Computed values

wurtzite BeS / HSEsol / cell volume per atom: 14.1 A^3/atom
ordered Al0.5In1.5SSe2 (Cm, #8) / PET-MAD-S 1.6 (machine-learned potential) / cell volume per atom: 32.0 A^3/atom
NbRh5 (Cmmm, #65), biaxial ε∥ = -2.4%, (001) plane / r²SCAN / cell volume per atom: 13.9 A^3/atom
Ta3IrNi2 (P4/mmm, #123) / HISS / cell volume per atom: 14.6 A^3/atom
CoCu4In (F-43m, #216) / LDA (remark: not the ground state) / cell volume per atom: 12.3 A^3/atom
Sc2S3 (P-3m1, #164) / rev-vdW-DF2 / cell volume per atom: 21.4 A^3/atom
Pt3GeSi2 (C222, #21) / OFR2 (remark: doubtful) / cell volume per atom: 15.9 A^3/atom
LaAs2P (Pm, #6) / PET-OMat-S (machine-learned potential) / cell volume per atom: 23.9 A^3/atom
Pt7Ni (Fm-3m, #225), biaxial ε∥ = +1%, (001) plane / r²SCAN / cell volume per atom: 15.0 A^3/atom
K2V2Br5Cl (Amm2) / HISS (remark: not the ground state) / cell volume per atom: 30.2 A^3/atom
CdSiF6 (R-3, #148), biaxial ε∥ = +2%, (10-10) plane / r²SCAN / cell volume per atom: 12.6 A^3/atom
KTlSr2Br6 (R3, #146) / HSE / cell volume per atom: 39.7 A^3/atom
PdGaSn (F-43m) / GGA-PBEsol / cell volume per atom: 19.7 A^3/atom
BiAlO3 (Amm2, #38) / HSE / cell volume per atom: 11.2 A^3/atom
Rb2NaBaF6 (Fm-3m) / GGA-PBEsol / cell volume per atom: 20.2 A^3/atom
In3Ga2N4As (R3m, #160) / HSE12s / cell volume per atom: 15.8 A^3/atom